Simulation summary

| compound | space group | method | E_f [eV/atom] |
|---|---|---|---|
| PtSeO5 | P3 | r2SCAN+rVV10 | -0.6 |
| ScSi3 | Cmcm, orthorhombic | r2SCAN | -0.3 |